Compound; Symmetry; Method; Remark; Excess enthalpy over a mechanical mixture of P6/mmm YCo5 and P6/mmm YIr5 [meV/atom]
YCo3Ir2; P6/mmm; MACE-MPA-0 (machine-learned potential); doubtful: the cell and its end members may not have kept one structure; -30.84
YCo2Ir3; Cmmm; r2SCAN; doubtful: it includes the strain energy of another functional's geometry; 85.23